Computed values

Task: estimate the r2SCAN+U result for MnInO3 (P63cm).
Answer: number of 3d electrons per manganese atom in filled states 4.9, VBM-referenced center of mass of the occupied Mn 3d partial DOS -3.32 eV, number of 5s electrons per indium atom in filled states 0.5, VBM-referenced center of mass of the occupied In 5s partial DOS -5.64 eV, number of 5p electrons per indium atom in filled states 0.7 and VBM-referenced center of mass of the occupied In 5p partial DOS -4.03 eV

Task: estimate the r2SCAN+rVV10 result for Tl2NpCl4F2 (C2/m, No. 12).
Answer: number of 6s electrons per thallium atom in filled states 1.9, VBM-referenced center of mass of the occupied Tl 6s partial DOS -3.34 eV, number of 6p electrons per thallium atom in filled states 0.5, VBM-referenced center of mass of the occupied Tl 6p partial DOS -3.14 eV, number of 6d electrons per neptunium atom in filled states 1.4 and VBM-referenced center of mass of the occupied Np 6d partial DOS -3.87 eV

Task: estimate the r2SCAN result for intermetallic Sc3ZrIn4 (Pmma, No. 51).
Answer: number of 3d electrons per scandium atom in filled states 1.9, EF-referenced center of mass of the occupied Sc 3d partial DOS -1.46 eV, number of 4d electrons per zirconium atom in filled states 3.2, EF-referenced center of mass of the occupied Zr 4d partial DOS -1.70 eV, number of 5s electrons per indium atom in filled states 1.1 and EF-referenced center of mass of the occupied In 5s partial DOS -6.04 eV

Task: estimate the r2SCAN result for intermetallic La6NiAg (I4/mmm, No. 139).
Answer: number of 5d electrons per lanthanum atom in filled states 2.3, EF-referenced center of mass of the occupied La 5d partial DOS -1.14 eV, number of 4f electrons per lanthanum atom in filled states 0.1, EF-referenced center of mass of the occupied La 4f partial DOS -0.85 eV, number of 3d electrons per nickel atom in filled states 8.8 and EF-referenced center of mass of the occupied Ni 3d partial DOS -1.58 eV

Task: estimate the r2SCAN result for intermetallic ZnIn14Sn (P4/mmm, No. 123).
Answer: number of 5s electrons per tin atom in filled states 1.6, EF-referenced center of mass of the occupied Sn 5s partial DOS -6.42 eV, number of 5p electrons per tin atom in filled states 2.3 and EF-referenced center of mass of the occupied Sn 5p partial DOS -3.18 eV

Q: What does r2SCAN+U give for rubidium barium molybdenum fluoride (RbBaMoF6) (P-31c, No. 163)?
A: The number of 2p electrons per fluorine atom in filled states is 5.7 and the VBM-referenced center of mass of the occupied F 2p partial DOS is -4.06 eV.

Q: What does r2SCAN give for intermetallic LaNb2Al4 (I4/mmm, No. 139)?
A: The number of 3p electrons per aluminum atom in filled states is 2.1 and the EF-referenced center of mass of the occupied Al 3p partial DOS is -2.68 eV.

Task: estimate the r2SCAN result for intermetallic Y3Au2In3 (P-62m, No. 189).
Answer: number of 5p electrons per indium atom in filled states 2.3 and EF-referenced center of mass of the occupied In 5p partial DOS -2.45 eV

Q: What does r2SCAN give for rubidium dysprosium erbium oxide (Rb3Dy2ErO6) (C2/m, No. 12)?
A: The number of 2p electrons per oxygen atom in filled states is 5.1 and the VBM-referenced center of mass of the occupied O 2p partial DOS is -1.07 eV.

Q: What does r2SCAN give for platinum indium fluoride (PtInF7) (P2_1/c, No. 14)?
A: The number of 2p electrons per fluorine atom in filled states is 5.5 and the VBM-referenced center of mass of the occupied F 2p partial DOS is -3.40 eV.

Q: What does r2SCAN give for gold gallium germanide (Au2GaGe) (R3m, No. 160)?
A: The number of 5d electrons per gold atom in filled states is 9.6, the EF-referenced center of mass of the occupied Au 5d partial DOS is -5.04 eV, the number of 4s electrons per gallium atom in filled states is 1.5, the EF-referenced center of mass of the occupied Ga 4s partial DOS is -6.18 eV, the number of 4p electrons per gallium atom in filled states is 2.0 and the EF-referenced center of mass of the occupied Ga 4p partial DOS is -4.32 eV.

Task: estimate the r2SCAN result for Sc8As4Se3 (C2/m, No. 12).
Answer: number of 4p electrons per selenium atom in filled states 4.7 and EF-referenced center of mass of the occupied Se 4p partial DOS -5.03 eV

Task: estimate the r2SCAN+rVV10 result for C8H18Cd2Cl4N2O6 (P2_1/c, No. 14).
Answer: number of 2p electrons per nitrogen atom in filled states 3.3, VBM-referenced center of mass of the occupied N 2p partial DOS -7.24 eV, number of 1s electrons per hydrogen atom in filled states 0.6, VBM-referenced center of mass of the occupied H 1s partial DOS -5.88 eV, number of 4d electrons per cadmium atom in filled states 10 and VBM-referenced center of mass of the occupied Cd 4d partial DOS -6.30 eV

Q: What does r2SCAN+rVV10 give for Y4SnSbTe2 (P2/m, No. 10)?
A: The number of 5s electrons per antimony atom in filled states is 1.5, the EF-referenced center of mass of the occupied Sb 5s partial DOS is -9.88 eV, the number of 5p electrons per antimony atom in filled states is 3.9, the EF-referenced center of mass of the occupied Sb 5p partial DOS is -2.93 eV, the number of 5s electrons per tellurium atom in filled states is 1.6 and the EF-referenced center of mass of the occupied Te 5s partial DOS is -12.55 eV.

Q: What does r2SCAN give for Cu2Zn2Ga (C2/m)?
A: The number of 3d electrons per copper atom in filled states is 9.8, the EF-referenced center of mass of the occupied Cu 3d partial DOS is -3.71 eV, the number of 3d electrons per zinc atom in filled states is 10, the EF-referenced center of mass of the occupied Zn 3d partial DOS is -8.13 eV, the number of 4s electrons per gallium atom in filled states is 1.5 and the EF-referenced center of mass of the occupied Ga 4s partial DOS is -7.26 eV.

Task: estimate the r2SCAN result for SrNi2Ir3 (P6/mmm).
Answer: number of 3d electrons per nickel atom in filled states 8.8, EF-referenced center of mass of the occupied Ni 3d partial DOS -1.77 eV, number of 5d electrons per iridium atom in filled states 8.0 and EF-referenced center of mass of the occupied Ir 5d partial DOS -2.90 eV

Q: What does r2SCAN give for intermetallic La2Rh5Ga2Sn (P4/mbm, No. 127)?
A: The number of 5d electrons per lanthanum atom in filled states is 2.1, the EF-referenced center of mass of the occupied La 5d partial DOS is -3.05 eV, the number of 4f electrons per lanthanum atom in filled states is 0.2, the EF-referenced center of mass of the occupied La 4f partial DOS is -2.11 eV, the number of 4d electrons per rhodium atom in filled states is 8.4 and the EF-referenced center of mass of the occupied Rh 4d partial DOS is -2.39 eV.

Q: What does r2SCAN give for Ba2InAlO5 (P63/mmc)?
A: The number of 3p electrons per aluminum atom in filled states is 0.8, the VBM-referenced center of mass of the occupied Al 3p partial DOS is -3.21 eV, the number of 2p electrons per oxygen atom in filled states is 5.2 and the VBM-referenced center of mass of the occupied O 2p partial DOS is -1.91 eV.

Task: estimate the r2SCAN+rVV10 result for calcium tin oxide (CaSn2O3) (Pnma, No. 62).
Answer: number of 5s electrons per tin atom in filled states 1.5, VBM-referenced center of mass of the occupied Sn 5s partial DOS -4.60 eV, number of 5p electrons per tin atom in filled states 1.4, VBM-referenced center of mass of the occupied Sn 5p partial DOS -3.05 eV, number of 2p electrons per oxygen atom in filled states 5.1 and VBM-referenced center of mass of the occupied O 2p partial DOS -3.20 eV

Q: What does r2SCAN give for rhodium vanadium silicide (Rh2VSi) (Cmcm, No. 63)?
A: The number of 4d electrons per rhodium atom in filled states is 8.3, the EF-referenced center of mass of the occupied Rh 4d partial DOS is -3.32 eV, the number of 3d electrons per vanadium atom in filled states is 3.7, the EF-referenced center of mass of the occupied V 3d partial DOS is -2.09 eV, the number of 3p electrons per silicon atom in filled states is 2.8 and the EF-referenced center of mass of the occupied Si 3p partial DOS is -4.69 eV.

Q: What does r2SCAN+rVV10 give for RaPbBr4 (P4/mmm)?
A: The number of 6s electrons per lead atom in filled states is 2.0, the VBM-referenced center of mass of the occupied Pb 6s partial DOS is -6.42 eV, the number of 6p electrons per lead atom in filled states is 1.3, the number of 4p electrons per bromine atom in filled states is 5.6 and the VBM-referenced center of mass of the occupied Br 4p partial DOS is -1.14 eV.

Q: What does r2SCAN give for Zr5Al11 (P4mm)?
A: The number of 4d electrons per zirconium atom in filled states is 3.4, the EF-referenced center of mass of the occupied Zr 4d partial DOS is -2.16 eV, the number of 3p electrons per aluminum atom in filled states is 2.1 and the EF-referenced center of mass of the occupied Al 3p partial DOS is -3.48 eV.

Q: What does r2SCAN give for intermetallic EuAg (Pnma, No. 62)?
A: The number of 5d electrons per europium atom in filled states is 1.5, the EF-referenced center of mass of the occupied Eu 5d partial DOS is -1.91 eV, the number of 4f electrons per europium atom in filled states is 6.9, the EF-referenced center of mass of the occupied Eu 4f partial DOS is -0.43 eV, the number of 4d electrons per silver atom in filled states is 9.8 and the EF-referenced center of mass of the occupied Ag 4d partial DOS is -5.14 eV.

Q: What does r2SCAN give for zinc tellurite (ZnTeO3) (Pbca, No. 61)?
A: The number of 2p electrons per oxygen atom in filled states is 5.1 and the VBM-referenced center of mass of the occupied O 2p partial DOS is -2.65 eV.